With B2GP-PLYP-D3(BJ)//ωB97X-D3(BJ), we obtain for the gas-phase dissociative electron attachment e⁻ + Ti(NMe2)3(SMe) → Ti(NMe2)2(SMe) + NMe2⁻ (remark: not checked against measurements) a thermochemical threshold Eth(0 K) of 3.24 eV.

With ωB97M-V//ωB97X-D3(BJ), we obtain for the gas-phase ion-pair formation e⁻ + CoCp(SMe2) → Co(SMe2)⁺ + Cp⁻ + e⁻ (remark: not checked against measurements) a thermochemical threshold Eth(0 K) of 7.50 eV.